First-principles data

compound, case, functional, remark, result
(11-24) twin grain boundary in WC-structure TaN, -, r²SCAN, -, maximum interstitial hole radius (hole center to nearest nucleus) 2.03 Å
"FCC Ag grain boundary (Σ17, symmetric tilt, rotation axis [001], boundary plane (530))", -, r²SCAN, -, maximum interstitial hole radius (hole center to nearest nucleus) 2.24 Å
the Σ51 (551)[1-10] symmetric tilt grain boundary in diamond-cubic C, -, r²SCAN, -, maximum interstitial hole radius (hole center to nearest nucleus) 1.81 Å
Σ49 (853)[-111] symmetric tilt grain boundary in fcc Ir, -, r²SCAN, -, maximum interstitial hole radius (hole center to nearest nucleus) 2.25 Å
Sigma 25 (710)[001] symmetric tilt CSL boundary in Fe (BCC), -, r²SCAN, r2SCAN probably overstates its magnetism, maximum interstitial hole radius (hole center to nearest nucleus) 2.14 Å
the Σ13 (510)[001] symmetric tilt grain boundary in fcc Cu, -, r²SCAN, -, maximum interstitial hole radius (hole center to nearest nucleus) 2.04 Å
Σ9 (114)[1-10] symmetric tilt grain boundary in fluorite NiSi2, -, r²SCAN, a lower structure may exist; may depend on the cell's size, maximum interstitial hole radius (hole center to nearest nucleus) 2.52 Å
twin boundary on (43-74) in hcp Ru, -, r²SCAN, a lower structure may exist; may depend on the cell's size, maximum interstitial hole radius (hole center to nearest nucleus) 2.03 Å
asymmetric Σ3 [1-10] tilt boundary with (110) and (114) boundary planes in RuAl with the CsCl structure, -, r²SCAN, -, maximum interstitial hole radius (hole center to nearest nucleus) 2.09 Å
Σ7 (111) twist grain boundary in rock-salt TiN, -, r²SCAN, -, maximum interstitial hole radius (hole center to nearest nucleus) 1.86 Å
Σ3(55-7)/(-1-13)[1-10] asymmetric tilt GB in diamond cubic Ge, -, r²SCAN, a lower structure may exist; may depend on the cell's size, maximum interstitial hole radius (hole center to nearest nucleus) 3.06 Å
[1-100] symmetric tilt grain boundary with (11-24) boundary plane in hcp Zr, -, r²SCAN, r2SCAN puts another bulk phase lower; a lower structure may exist; may depend on the cell's size; the boundary is a wide layer, maximum interstitial hole radius (hole center to nearest nucleus) 2.27 Å
asymmetric Σ3 [1-10] tilt boundary with (22-1) and (001) boundary planes in RhAl with the CsCl structure, -, r²SCAN, -, maximum interstitial hole radius (hole center to nearest nucleus) 2.05 Å
asymmetric 107° (3 1 -7)/(-1 -5 7) GB in C54-phase TiSi2, in the a<b<c setting, r²SCAN, -, distance from the center of the largest interstitial hole to the nearest nucleus 2.22 Å
C11b WSi2 (9 2 -1)/(-4 3 -19) 88° asymmetric grain boundary, -, r²SCAN, -, distance from the center of the largest interstitial hole to the nearest nucleus 2.29 Å
(302) boundary between rutile SnO2 grains tilted symmetrically about [010], -, r²SCAN, a lower structure may exist, maximum interstitial hole radius (hole center to nearest nucleus) 2.22 Å
asymmetric 21.8° grain boundary (1 -5 3)/(1 -17 5) (Σ21) in CsCl-type NiAl, -, r²SCAN, may depend on the cell's size, distance from the center of the largest interstitial hole to the nearest nucleus 2.02 Å
the Σ11 (113)[1-10] symmetric tilt grain boundary in fcc Al, -, r²SCAN, -, maximum interstitial hole radius (hole center to nearest nucleus) 2.15 Å
Σ77 (645)[11-2] symmetric tilt grain boundary in bcc W, -, r²SCAN, -, maximum interstitial hole radius (hole center to nearest nucleus) 2.21 Å
Si-rich antiphase boundary on (0 0 1) with displacement vector 1/3[0 0 1] in C11b MoSi2, -, r²SCAN, -, distance from the center of the largest interstitial hole to the nearest nucleus 1.76 Å
asymmetric 48.9° grain boundary (1 -4 0)/(-10 -2 7) (Σ51) in CsCl-type IrAl, -, r²SCAN, -, distance from the center of the largest interstitial hole to the nearest nucleus 2.27 Å
Σ11 (332)[1-10] symmetric tilt grain boundary in rock-salt TiC, -, r²SCAN, -, maximum interstitial hole radius (hole center to nearest nucleus) 2.03 Å
Σ11 (113) symmetrical tilt grain boundary with a [1-10] tilt axis in body-centered cubic niobium, -, r²SCAN, -, maximum interstitial hole radius (hole center to nearest nucleus) 2.32 Å
monoclinic HfO2 with a (-113) twin boundary, -, r²SCAN, may depend on the cell's size, maximum interstitial hole radius (hole center to nearest nucleus) 2.27 Å